Calculated properties

compound & space group & system & theory & zero phonon line (electron capture at charge +2) [eV] & relaxation energy (electron capture at charge +2) [eV] & mean phonon energy (electron capture at charge +2) [meV] & lower bound on the Huang Rhys factor (electron capture at charge +2) & classical barrier to nonradiative capture (electron capture at charge +2) [eV] & emission peak if radiative (electron capture at charge +2) [eV] \\
\hline
ordered ZnSe$_{0.25}$S$_{0.75}$ & P$\bar{4}$3m & Nb substitutional on Zn, alloy with ordered site occupancies & DD-RSH-CAM & 2.77 & 0.38 & 37 & 10.4 & 3.73 & 2.39 \\